Calculated properties

| formula | symmetry | system | method | remark | ²⁹Si principal hyperfine coupling constant (smallest in magnitude) [MHz] | ²⁹Si hyperfine parameter A2 (principal values ordered by magnitude) [MHz] | largest-magnitude principal component of A(²⁹Si) [MHz] |
|---|---|---|---|---|---|---|---|
| HfSiO4 | #141 | complex of interstitial H and an O vacancy (H_i–V_O), charge 0, spin 1/2, about Cs symmetry, nucleus: Si with 4 O at 1.62 to 1.63 Å, 3.6 Å from the atom with the most spin | HSE | this charge is never the stable one; the isotropic part lacks core polarization | -47.4 | -47.6 | -50.6 |
| Si | - | complex of interstitial H and a substitutional Ag atom (H_i–Ag_Si), charge -1, spin 1/2, about Cs symmetry, nucleus: Si with 4 Si at 2.35 to 2.36 Å, 3.8 Å from the atom with the most spin, mean of 2 alike, the lower in axial coupling's size of 2 such | HSE | not fully relaxed; the isotropic part lacks core polarization | -10.1 | -10.4 | -16.2 |